The (110) surface of Ti5Mn4Co (P4/mmm) (6.2 Å film) was studied in PBEsol (remark: doubtful), where its electronic density of states near the Fermi level (within about 0.2 eV) equals 1.125 states/eV per atom, its spin polarization around the Fermi energy equals -42.23 % and its highest spin magnetic moment among all atomic sites equals 2.079 Bohr magnetons. monoclinic Ag5Pt6(100) (C2/m, no. 12) (14.7 Å thin film) was studied in vdW-DF-C09, where its electronic density of states near the Fermi level (within about 0.2 eV) equals 0.826 states/eV per atom. tetragonal CuPdSc2(110) (P4/mmm, no. 123) (9.2 Å thin film) was studied in PBEsol (remark: doubtful), where its electronic density of states near the Fermi level (within about 0.2 eV) equals 0.777 states/eV per atom. Within HSE12s, monoclinic Sn3Co2Y3(010) (C2/m, no. 12) (10.8 Å thin film) is found to have an electronic density of states near the Fermi level (within about 0.2 eV) of 0.579 states/eV per atom.